1. Al2 As4 Ba2 Sr1 (space group P-1), point defect V_Al⁰, simulation box of 36 atoms: DD-r²SCANH largest spin moment on one atom 0.100 μB
2. Ba3 Mg1 Nb1 O9 Ta1 (space group P3m1), point defect V_Ba⁰ (site 3 of 3), simulation box of 30 atoms: r²SCAN net spin moment of the cell 2 μB, largest spin moment on one atom 0.386 μB